First-principles data

A Ni-for-Bi substitution (Ni_Bi) in tetragonal scheelite VBiO4 in I41/a, no. 88 (substituted fraction x = 1/4) was studied in PBEsol+DMFT, where its largest lasting moment of a d shell in the paramagnet equals 1.841 μB and its largest instantaneous moment of a d shell equals 1.887 μB.
A Cu-for-Fe substitution (Cu_Fe) in Fe2Nb in Fd-3m, no. 227 (substituted fraction x = 1/16) was studied in HSE (remark: doubtful), where its net spin moment of the cell equals 36.13 μB.
Within r2SCAN+SOC, Ag2ScSr in P4/mmm, no. 123 is found to have a density of states within about 0.4 eV of the Fermi level of 0.765 states/eV per atom.
A Zn-for-Mg substitution (Zn_Mg) (12-fold site) in Ag4YMg8 in C2/m, no. 12 (substituted fraction x = 1/16) was studied in SOGGA, where its density of states within about 0.4 eV of the Fermi level equals 0.485 states/eV per atom.